Calculated properties

| Compound | Theory | Result |
|---|---|---|
| Ba3P4(110) covered by GaP(100) | r²SCAN+rVV10 with HSE06 band edges | valence-band offset (GaP minus Ba3P4) -0.0917 eV; conduction-band offset (GaP minus Ba3P4) 1.05 eV |
| BeO(11-20) covered by HfS2(0001) | r²SCAN+rVV10 with HSE06 band edges | valence-band offset (HfS2 minus BeO) 1.52 eV; conduction-band offset (HfS2 minus BeO) -6.23 eV |
| KCl(100) covered by NaF(100) | r²SCAN+rVV10 with HSE06 band edges | valence-band offset (NaF minus KCl) -1.87 eV; conduction-band offset (NaF minus KCl) 0.368 eV |
| Cmcm Ca3VN3(010) on P63/mmc WSe2(0001) | r²SCAN+rVV10 with HSE06 band edges | valence-band offset (Ca3VN3 minus WSe2) 0.491 eV; conduction-band offset (Ca3VN3 minus WSe2) 0.983 eV |
| F-43m LiZnP(110) on Fm-3m PoO2(110) | r²SCAN+rVV10 with HSE06 band edges | valence-band offset (LiZnP minus PoO2) 2.07 eV |
| SiO2(100) [I-42d] covered by TiO2(101) [I4_1/amd], coincidence cell 2 | r²SCAN+rVV10 with HSE06 band edges | valence-band offset (TiO2 minus SiO2) 0.548 eV; conduction-band offset (TiO2 minus SiO2) -3.69 eV |
| HfS2(0001) covered by CaMg2Bi2(0001) | r²SCAN+rVV10 with HSE06 band edges | valence-band offset (CaMg2Bi2 minus HfS2) 2.13 eV; conduction-band offset (CaMg2Bi2 minus HfS2) 0.854 eV |
| SnO2(101) covered by Si2N2O(100), coincidence cell 2 | r²SCAN+rVV10 with HSE06 band edges | valence-band offset (Si2N2O minus SnO2) 0.964 eV; conduction-band offset (Si2N2O minus SnO2) 4.76 eV |
| CaNb2O6(100) covered by Zr3GeO8(101) | r²SCAN+rVV10 with HSE06 band edges | valence-band offset (Zr3GeO8 minus CaNb2O6) 0.280 eV; conduction-band offset (Zr3GeO8 minus CaNb2O6) 0.710 eV |
| R-3m Sr3P2O8(0001) on R-3c Al2O3(0001) | r²SCAN+rVV10 with HSE06 band edges | valence-band offset (Sr3P2O8 minus Al2O3) 0.301 eV; conduction-band offset (Sr3P2O8 minus Al2O3) -0.360 eV |
| InGaP2(112) [zincblende (110)] covered by hexagonal GaN(11-20) | r²SCAN+rVV10 with HSE06 band edges | valence-band offset (GaN minus InGaP2) -1.36 eV; conduction-band offset (GaN minus InGaP2) 0.0634 eV |
| hexagonal BN(0001) covered by KCl(100) | r²SCAN+rVV10 with HSE06 band edges | valence-band offset (KCl minus BN) -0.360 eV; conduction-band offset (KCl minus BN) 0.717 eV |